DFT results

Task: estimate the r2SCAN ΔSCF result for a pair made of Mg substituting for Cu and an O monovacancy in Cu2O in Pn-3m (charge -1, atom: Cu with 1 O at 1.94 Å and 3 Cu at 2.41 to 2.48 Å, bonded to the defect's own Cu) (remark: such values missed their lab check, which had only other elements).
Answer: Cu 2p core-level shift relative to the perfect crystal -0.60 eV, initial-state contribution to the Cu 2p core-level shift relative to the perfect crystal -0.51 eV and final-state relaxation contribution to the Cu 2p BE shift from the perfect-lattice value -0.09 eV

Task: estimate the HSE06 ΔSCF on r2SCAN geometries result for a pair made of B substituting for Si and Cu at an interstitial site in alpha-quartz O2Si in P3_221 (charge 0, atom: Cu with 4 O at 2.00 to 2.41 Å and 1 B at 2.59 Å, part of the defect) (remark: such values missed their lab check, which had only other elements).
Answer: Cu 2p XPS chemical shift vs. interstitial Cu (q = +1) -1.62 eV